Computed values

According to r²SCAN with HSE06 band edges, interstitial Mn in beta-silicon nitride (remark: a lower state may be missing; less sure for a partly filled d or f shell; the carriers may be the host's own; a charge may not be stable; the host's gap may be too narrow) has a charge-state transition level (2-/3-) referenced to the VBM of 5.44 eV and a charge-state transition level (2-/3-) under the CBM of 0.33 eV.
According to HSE06 hybrid DFT, interstitial Ag in AlAs (aluminum arsenide) (remark: a lower state may be missing; a less sure level; may be too deep; less sure for a partly filled d or f shell; this method missed its lab check) has a charge-state transition level (+/0) referenced to the VBM of 1.97 eV and a charge-state transition level (+/0) under the CBM of 0.12 eV.